Computed values

Compound & Case & Functional & Remark & Result \\
\hline
bare NiAl(110) & C atom (in a molecule with no bond to the surface; bonded to 3 H and C; one of 2 alike) of intact adsorbed Ru(EtCp)2, coverage 1.08 per nm² & r²SCAN on r²SCAN+rVV10 geometries & the hole is probably overscreened in this small cell & final-state Bader charge of C, including the core-hole charge -1.12 e; number of electrons gained by the adsorbate on core-hole formation from Bader analysis, which overestimates the charge transfer 0.26 \\
interstitial H in amorphous In-Ga-Zn oxide (In:Ga:Zn = 1:4:1) & - & HISS & a learned potential made the glass; leaves out levels buried in the valence band & site-to-site spread (SD) of the occupied H Kohn-Sham eigenvalue, charge state -1 0.29 eV \\